ZrHf₅O₆ (P-6); LDA; density of electronic states g(E) within roughly 0.4 eV on either side of the Fermi level 0.073 states/eV per atom
CVMo (P2/m); OFR2; density of electronic states g(E) within roughly 0.4 eV on either side of the Fermi level 0.516 states/eV per atom; mixing energy relative to CV₂ and CMo₂ in the P-3m1 structure -21.50 meV per atom
WNb₅ (C2/m); optB88-vdW; density of electronic states g(E) within roughly 0.4 eV on either side of the Fermi level 1.228 states/eV per atom
W₂Ca₃P₆ (I4/mmm); HSE06; density of electronic states g(E) within roughly 0.4 eV on either side of the Fermi level 0.426 states/eV per atom
Cu2Ge4Sb5As (Cm); r²SCAN; density of electronic states g(E) within roughly 0.4 eV on either side of the Fermi level 0.138 states/eV per atom
SrZn2Pd3 (P6/mmm); r2SCAN+SOC; density of electronic states g(E) within roughly 0.4 eV on either side of the Fermi level 0.303 states/eV per atom
Ag₂Co₂Ba₄CN (I4/mmm); LDA; density of electronic states g(E) within roughly 0.4 eV on either side of the Fermi level 0.579 states/eV per atom
Hf₃S₂Se₂Te₂ (C2/m); SCAN+rVV10; density of electronic states g(E) within roughly 0.4 eV on either side of the Fermi level 0.151 states/eV per atom
Cu₃LiNi₈ (P-3m1); HSE06; density of electronic states g(E) within roughly 0.4 eV on either side of the Fermi level 0.366 states/eV per atom; spin polarisation near the Fermi level -43.37 %; maximum spin magnetic moment on a single atom 0.797 μB; mixing energy relative to Ni₂Cu and Ni₂Li in the P-3m1 structure -59.35 meV per atom
PbSi2 (P2/m); WC; density of electronic states g(E) within roughly 0.4 eV on either side of the Fermi level 0.188 states/eV per atom
HfCrAs₂ (P-3m1); SCAN; density of electronic states g(E) within roughly 0.4 eV on either side of the Fermi level 0.409 states/eV per atom; maximum spin magnetic moment on a single atom 3.244 μB
Ru₂YSi₂ (Fmmm); vdW-DF-cx; density of electronic states g(E) within roughly 0.4 eV on either side of the Fermi level 0.488 states/eV per atom